We ran DFT (r2SCAN) on the (110) surface of Sc5Ir4Ga (P4/mmm) (4.5 Å film) and found that its electron work function is 3.75 eV.

We ran r²SCAN+D3(BJ) on Ag$_2$BC$_{11}$F$_{10}$ (Cm) (far pair) (remark: doubtful) and found that its net spin magnetic moment per cell is 0.000 μ_B.

We ran AM05 on Ti5Ge3 (P-31m) and found that its N(E) within ~0.4 eV of E$_F$ is 0.773 states/eV per atom.

When Br$_3$InK (R3) is calculated with DFT-LDA (remark: doubtful: it includes the strain energy of another functional's geometry), the E$_f$ is -1.37 eV per atom.

We ran DFT (PBEsol) on a (100)-oriented film of Cu$_5$NiPt$_4$ (about 13 Å thick (on the ordered crystal's own axes), with Ag for the outermost Cu) and found that its N(E) within ~0.2 eV of E$_F$ is 0.814 states/eV per atom, its spin polarization P close to the Fermi level is -24.64 % and its maximum spin magnetic moment on a single atom is 0.691 μ_B.

We ran DFT (r2SCAN) on sulfur substituting for oxygen (SO) in η-Cu$_3$OTi$_3$ (1 in 4) and found that its lattice parameter a is 11.29 Å, its average distance from the impurity site to the 6 nearest atoms is 2.284 Å and its volume change per atom is 3.756 %.

When the (100) surface of FeCu8 (I4/mmm) (7.6 Å film) is calculated with HSE12 (remark: not the ground state; doubtful), the spin polarization P close to the Fermi level is -0.91 %.

When a neutral bismuth vacancy (VBi) in BiSc$_5$Si$_2$ (Fmmm) (32-atom cell) is calculated with MS-PBEl, the N(E) within ~0.4 eV of E$_F$ is 1.132 states/eV per atom.

When titanium substituting for bismuth (TiBi) in Al$_2$BiLaO$_6$ (R3) (1 in 4) is calculated with PBEsol+SOC, the net spin magnetic moment per cell is 0.990 μ_B, the maximum spin magnetic moment on a single atom is 0.838 μ_B and the maximum on-site orbital magnetic moment (absolute value) is 0.077 μ_B.

When a (001)-oriented film of Na$_2$O$_3$Ti (about 8 Å thick, with Li for the outermost Na) is calculated with hybrid DFT (HSE06), the calculated minimum direct energy gap is 5.311 eV.

When copper substituting for cobalt (CuCo) in full-Heusler Co$_2$FeSi (1 in 16) is calculated with DFT (r2SCAN), the N(E) within ~0.4 eV of E$_F$ is 0.309 states/eV per atom, the spin polarization P close to the Fermi level is -9.93 %, the net spin magnetic moment per cell is 45.85 μ_B and the maximum spin magnetic moment on a single atom is 3.127 μ_B.

We ran DFT (PBEsol) on the (010) surface of Ca3Zn (Pnma) (5.0 Å film) and found that its electron work function is 2.56 eV.